We ran optB88-vdW on Pt2Se3S (P2/m) (remark: doubtful: it includes the strain energy of another functional's geometry) and found that its alloy formation enthalpy from the R-3m parent compounds PtS2 and PtSe2 is 4.531 meV/atom.